We ran r2SCAN ΔSCF on r2SCAN+rVV10 geometries on a C atom (in C6H16NSi; bonded to H, N and 2 C; one of 2 alike) of reacted SiH3(NiPr2) (split into C6H16NSi (on O) and H (on Zn)) on hydroxylated wurtzite ZnO(0001), with 5.6 bridging OH per nm² (coverage 0.92 per nm²) (remark: not checked against measurements; the slab has an unscreened polarization field; other products may be lower) and found that its core-level C 1s binding-energy shift (relative to C bonded to H, N and 2 C in gaseous SiH3(NiPr2)) is -1.92 eV, its initial-state part of the C 1s shift (relative to C bonded to H, N and 2 C in gaseous SiH3(NiPr2)) is -0.92 eV and its final-state (screening) part of the C 1s shift (relative to C bonded to H, N and 2 C in gaseous SiH3(NiPr2)) is -1.00 eV.
We ran PBEsol ΔSCF on r2SCAN+rVV10 geometries on a C atom (in C6H17HfN2; bonded to 3 H and N; one of 2 alike) of the adsorbed product of the step O-Hf(NEtMe)3* → O-HfH(NEtMe)2* + MeN=CHMe (earlier: Hf(NEtMe)4 binds at O-H and loses NEtMe as HNEtMe) on HfO₂(-111) (monoclinic, hydroxylated, 2.3 terminal OH nm⁻² + 2.3 bridging OH nm⁻²) (surface concentration Γ = 0.76 nm⁻²) (remark: not checked against measurements; the product may have lower forms) and found that its core-level C 1s binding-energy shift (relative to C bonded to 3 H and N in gaseous Hf(NEtMe)4, a mean over 4 such atoms) is -0.26 eV.
We ran r2SCAN ΔSCF on HSE06 geometries on a C atom (bonded to 4 Si at 1.88 Å; 3.1 Å from the defect's centre; 3.7 Å into the 4H-SiC from the interface) at a C vacancy (charge 0; 6.9 Å into the 4H-SiC from the interface) in a stack of SiO₂-covered 4H-SiC(11-20) (remark: atoms' shifts narrowly missed their lab check; one small model of the interface) and found that its core-level C 1s binding-energy shift (relative to the mean line inside the 4H-SiC without the defect) is -0.04 eV.
When a C atom (bonded to 4 C; one of 2 alike) of intact adsorbed 2,2,6,6-tetramethyl-3,5-heptanedione (enol) on pristine Cu(111) (surface concentration Γ = 0.67 nm⁻²) is calculated with r2SCAN ΔSCF on r2SCAN+rVV10 geometries (remark: not checked against measurements), the core-level C 1s binding-energy shift (relative to C bonded to 4 C in gaseous Hthd, a mean over 2 such atoms, after adding the adsorbate-free surface's work function) is -0.51 eV, the initial-state part of the C 1s shift (relative to C bonded to 4 C in gaseous Hthd, a mean over 2 such atoms, after adding the adsorbate-free surface's work function) is 1.01 eV and the final-state (screening) part of the C 1s shift (relative to C bonded to 4 C in gaseous Hthd, a mean over 2 such atoms, after adding the adsorbate-free surface's work function) is -1.52 eV.
When a C atom (bonded to 3 H and C; one of 3 alike) of intact adsorbed Sc(MeCp)3 on α-cristobalite SiO₂(101) surface with 4.9 single silanol groups per nm² (surface concentration Γ = 0.61 nm⁻²) is calculated with HSE06 ΔSCF on r2SCAN+rVV10 geometries (remark: not checked against measurements; partly dissociated, with a bond stretched by over 18%), the core-level C 1s binding-energy shift (relative to C bonded to 3 H and C in gaseous Sc(MeCp)3) is -0.41 eV.
We ran HSE06 ΔSCF on r2SCAN+rVV10 geometries on a C atom (bonded to 3 H and Si; one of 3 alike) of intact adsorbed SiMe3(OH) on Al₂O₃ (amorphous, 7.2 surface OH per nm²) (surface concentration Γ = 0.90 nm⁻²) (remark: not checked against measurements; one small patch, and a learned potential made the glass; the surface is metastable, as it has a lower form) and found that its core-level C 1s binding-energy shift (relative to C bonded to 3 H and Si in gaseous SiMe3(OH)) is 0.28 eV.
When a C atom (in C2H6N; bonded to 3 H and N; one of 2 alike) of the adsorbed product of the step SiMe3* → SiMe2* + Me* (earlier: SiMe3(NMe2) dissociates at its bond to NMe2) on pristine Rh(111) (surface concentration Γ = 1.01 nm⁻²) is calculated with PBEsol ΔSCF on r2SCAN+rVV10 geometries (remark: not checked against measurements; the product may have lower forms), the core-level C 1s binding-energy shift (relative to C bonded to 3 H and N in gaseous SiMe3(NMe2), after adding the adsorbate-free surface's work function) is -0.86 eV.
We ran PBEsol ΔSCF on r2SCAN+rVV10 geometries on a C atom (in C6H18N3Zr; bonded to 3 H and N; one of 6 alike) of the adsorbed product of the step O-H* + Zr(NMe2)4 → O-Zr(NMe2)3* + HNMe2 on ZrO₂(001) (monoclinic, hydroxylated, bridging OH at 7.5 nm⁻²) (surface concentration Γ = 0.93 nm⁻²) (remark: not checked against measurements; the product may have lower forms) and found that its core-level C 1s binding-energy shift (relative to C bonded to 3 H and N in gaseous Zr(NMe2)4, a mean over 8 such atoms) is -0.48 eV.
When a C atom (in C2H5; bonded to 3 H and C) of reacted ZnEt2 (split into C2H5Zn (on N) and C2H5 (on Si)) on pristine (10-10) facet of β-phase Si₃N₄ (surface concentration Γ = 0.76 nm⁻²) is calculated with r2SCAN ΔSCF on r2SCAN+rVV10 geometries (remark: not checked against measurements; other products may be lower), the core-level C 1s binding-energy shift (relative to C bonded to 3 H and C in gaseous ZnEt2) is 0.06 eV, the initial-state part of the C 1s shift (relative to C bonded to 3 H and C in gaseous ZnEt2) is 1.16 eV and the final-state (screening) part of the C 1s shift (relative to C bonded to 3 H and C in gaseous ZnEt2) is -1.10 eV.
When a C atom (bonded to 3 H and N; C-N 1.50 Å) of intact adsorbed HNMe2 on AlN(0001) with 0.75 F per top-layer Al atom (surface concentration Γ = 1.00 nm⁻²) is calculated with HSE06 ΔSCF on r2SCAN+rVV10 geometries (remark: not checked against measurements; the slab has an unscreened polarization field; a bond of the surface opens), the core-level C 1s binding-energy shift (relative to C bonded to 3 H and N in gaseous HNMe2) is -0.33 eV.
We ran HSE06 ΔSCF on r2SCAN+rVV10 geometries on a C atom (in C6H18N3Ti; bonded to 3 H and N; C-N 1.44 Å; one of 5 alike) of the adsorbed product of the step Ti(NMe2)4 → Ti(NMe2)3* + NMe2* on bare Si(100), with buckled dimers (p(2×2)) (coverage 0.85 per nm²) (remark: not checked against measurements; the product may have lower forms) and found that its core-level C 1s binding-energy shift (relative to C bonded to 3 H and N in gaseous Ti(NMe2)4, a mean over 8 such atoms) is 0.22 eV.
When a C atom (bonded to 2 H, C and S) of intact adsorbed EtSH on clean (10-10)-oriented GaN surface (surface concentration Γ = 1.01 nm⁻²) is calculated with r2SCAN ΔSCF on r2SCAN+rVV10 geometries (remark: not checked against measurements; at best metastable, as a reacted form is lower), the core-level C 1s binding-energy shift (relative to C bonded to 2 H, C and S in gaseous EtSH) is -0.44 eV, the initial-state part of the C 1s shift (relative to C bonded to 2 H, C and S in gaseous EtSH) is 1.16 eV and the final-state (screening) part of the C 1s shift (relative to C bonded to 2 H, C and S in gaseous EtSH) is -1.60 eV.
We ran HSE06 ΔSCF on r2SCAN+rVV10 geometries on a C atom (bonded to 2 H, C and Ga; C-C 1.53 Å, C-Ga 2.06 Å) of intact adsorbed GaEt3 on clean (110)-oriented GaAs surface (surface concentration Γ = 0.74 nm⁻²) (remark: not checked against measurements; at best metastable, as a reacted form is lower) and found that its core-level C 1s binding-energy shift (relative to C bonded to 2 H, C and Ga in gaseous GaEt3) is -1.15 eV.
When a C atom (in CH3; bonded to 3 H, and to Ti of the surface) of the adsorbed product of the step GaMe3 → GaMe2* + Me* on bare TiN(100) (coverage 0.86 per nm²) is calculated with r2SCAN ΔSCF on r2SCAN+rVV10 geometries (remark: not checked against measurements; the program warned about the relaxation's electronic state; the product may have lower forms), the core-level C 1s binding-energy shift (relative to C bonded to 3 H and Ga in gaseous GaMe3, after adding the adsorbate-free surface's work function) is -3.78 eV, the initial-state part of the C 1s shift (relative to C bonded to 3 H and Ga in gaseous GaMe3, after adding the adsorbate-free surface's work function) is -1.45 eV and the final-state (screening) part of the C 1s shift (relative to C bonded to 3 H and Ga in gaseous GaMe3, after adding the adsorbate-free surface's work function) is -2.33 eV.
We ran r2SCAN ΔSCF on r2SCAN+rVV10 geometries on a C atom (in C2H6N; bonded to 3 H and N) of reacted SiMe2(NMe2)2 (split into C4H10NSi (on Ti), 2 × H (on Ti) and C2H6N (on Ti)) on pristine Ti(0001) (surface concentration Γ = 0.84 nm⁻²) (remark: not checked against measurements; other products may be lower) and found that its core-level C 1s binding-energy shift (relative to C bonded to 3 H and N in gaseous SiMe2(NMe2)2, after adding the adsorbate-free surface's work function) is -0.81 eV, its initial-state part of the C 1s shift (relative to C bonded to 3 H and N in gaseous SiMe2(NMe2)2, after adding the adsorbate-free surface's work function) is 1.53 eV and its final-state (screening) part of the C 1s shift (relative to C bonded to 3 H and N in gaseous SiMe2(NMe2)2, after adding the adsorbate-free surface's work function) is -2.34 eV.
When a C atom (bonded to 3 H and Si; one of 3 alike) of intact adsorbed SiHMe3 on pristine anatase TiO₂(101) (surface concentration Γ = 0.86 nm⁻²) is calculated with r2SCAN ΔSCF on r2SCAN+rVV10 geometries (remark: not checked against measurements), the core-level C 1s binding-energy shift (relative to C bonded to 3 H and Si in gaseous SiHMe3) is -0.26 eV, the initial-state part of the C 1s shift (relative to C bonded to 3 H and Si in gaseous SiHMe3) is 0.70 eV and the final-state (screening) part of the C 1s shift (relative to C bonded to 3 H and Si in gaseous SiHMe3) is -0.96 eV.
When a C atom (bonded to H, 2 C and Ru; one of 5 alike) of intact adsorbed Ru(EtCp)2 on bare Si0.5Ge0.5(100), with buckled dimers (p(2×2)) (coverage 0.82 per nm²) is calculated with PBEsol ΔSCF on r2SCAN+rVV10 geometries (remark: not checked against measurements; one random arrangement of the alloy; partly dissociated, with a bond stretched by over 18%), the core-level C 1s binding-energy shift (relative to C bonded to H, 2 C and Ru in gaseous Ru(EtCp)2, a mean over 5 such atoms) is -0.08 eV.
We ran PBEsol ΔSCF on r2SCAN+rVV10 geometries on a C atom (bonded to 2 H and 2 C; C-C 1.52 to 1.53 Å) of intact adsorbed BuPO3H2 on pristine Mo(110) (surface concentration Γ = 0.65 nm⁻²) (remark: not checked against measurements) and found that its core-level C 1s binding-energy shift (relative to C bonded to 2 H and 2 C in gaseous BuPO3H2, 1.52 and 1.52 Å from its heavy neighbours, after adding the adsorbate-free surface's work function) is -1.15 eV.
We ran RPBE ΔSCF on r2SCAN+rVV10 geometries on a C atom (in C11H10Co2O5; bonded to O and Co, and to 3 W of the surface; one of 3 alike) of the adsorbed product of the step CCTBA → CO* + C11H10Co2O5* (CCTBA dissociates at its Co-C bond) on pristine W(110) (surface concentration Γ = 0.88 nm⁻²) (remark: not checked against measurements; the product may have lower forms) and found that its core-level C 1s binding-energy shift (relative to C bonded to O and Co in gaseous CCTBA, a mean over 6 such atoms, after adding the adsorbate-free surface's work function) is -3.41 eV.
We ran r2SCAN ΔSCF on r2SCAN+rVV10 geometries on a C atom (in CH3O; bonded to 3 H and O) of reacted MeOH (split into CH3O (on Ta) and H (on Ta)) on bare θ-TaN(0001), ending in Ta (coverage 1.12 per nm²) (remark: not checked against measurements; the surface is metastable, as it has a lower form; other products may be lower) and found that its core-level C 1s binding-energy shift (relative to C bonded to 3 H and O in gaseous MeOH, after adding the adsorbate-free surface's work function) is -0.90 eV, its initial-state part of the C 1s shift (relative to C bonded to 3 H and O in gaseous MeOH, after adding the adsorbate-free surface's work function) is 1.87 eV and its final-state (screening) part of the C 1s shift (relative to C bonded to 3 H and O in gaseous MeOH, after adding the adsorbate-free surface's work function) is -2.77 eV.
We ran RPBE ΔSCF on r2SCAN+rVV10 geometries on a C atom (in C6H18N3Sn; bonded to 3 H and N; one of 6 alike) of reacted Sn(NMe2)4 (split into C6H18N3Sn (on Al) and C2H6N (on Al)) on bare Al(111) (coverage 0.91 per nm²) (remark: not checked against measurements; other products may be lower) and found that its core-level C 1s binding-energy shift (relative to C bonded to 3 H and N in gaseous Sn(NMe2)4, after adding the adsorbate-free surface's work function) is -1.50 eV.
We ran HSE06 ΔSCF on r2SCAN geometries on the Hᵢ–O_{C} center in 4H-silicon carbide (4H polytype, charge -1, on the C site with 4 Si at 1.89 Å, atom: C with 4 Si at 1.84 to 1.89 Å, 2.3 Å from the defect) (remark: such values missed their lab check) and found that its core-level C 1s binding-energy shift (relative to the same site in the perfect crystal) is -0.70 eV and its core-level C 1s binding-energy shift (relative to the mean over C's sites in the perfect crystal) is -0.72 eV.
We ran PBEsol ΔSCF on r2SCAN+rVV10 geometries on a C atom (bonded to 2 C and 2 Co) of intact adsorbed dicobalt hexacarbonyl tert-butylacetylene on NiSi(010) (clean surface, Pnma indexing, b = shortest axis) (surface concentration Γ = 0.44 nm⁻²) (remark: not checked against measurements; the thin slab distorts; the surface is metastable, as it has a lower form; partly dissociated, with a bond stretched by over 18%; a bond of the surface opens) and found that its core-level C 1s binding-energy shift (relative to C bonded to 2 C and 2 Co in gaseous CCTBA, after adding the adsorbate-free surface's work function) is -2.11 eV.
We ran r2SCAN ΔSCF on r2SCAN+rVV10 geometries on a C atom (in C2H6N; bonded to 3 H and N; one of 2 alike) of the adsorbed product of the step Hf(NMe2)4 → Hf(NMe2)3* + NMe2* on pristine Ir(111) (surface concentration Γ = 0.98 nm⁻²) (remark: not checked against measurements; the product may have lower forms) and found that its core-level C 1s binding-energy shift (relative to C bonded to 3 H and N in gaseous Hf(NMe2)4, a mean over 8 such atoms, after adding the adsorbate-free surface's work function) is -0.27 eV, its initial-state part of the C 1s shift (relative to C bonded to 3 H and N in gaseous Hf(NMe2)4, a mean over 8 such atoms, after adding the adsorbate-free surface's work function) is 2.21 eV and its final-state (screening) part of the C 1s shift (relative to C bonded to 3 H and N in gaseous Hf(NMe2)4, a mean over 8 such atoms, after adding the adsorbate-free surface's work function) is -2.48 eV.